Calculated properties

BaCoSi (space group P4/nmm); SevenNet-l3i5 (machine-learned potential) (remark: doubtful: it relaxed to a cell whose proportions differ from the given one's by over 8%); atomic volume 25.9 Å³/atom